DFT results

formula & case & method & remark & quadrupole coupling C_Q of ¹⁷O [MHz] & field-gradient asymmetry η \\
\hline
amorphous InGaZnO$_4$ with a low mass density of 5.24 g cm⁻³ & O atom (neighbours Ga at 1.86 Å (which has 4 O), Ga at 1.92 Å (5 O), In at 2.09 Å (4 O); 2.96 Å from the defect) at an O vacancy holding one H (charge +1; as H on metal; the missing O was bonded to 2 In and 2 Zn; nearest metals Zn at 1.7 Å, In at 2.3 Å, Zn at 2.4 Å, In at 2.8 Å and Zn at 4.3 Å) & HSE06 on r²SCAN geometries & such values missed their lab check; a learned potential made the glass; includes a lasting rearrangement of the glass & 5.05 & 0.61 \\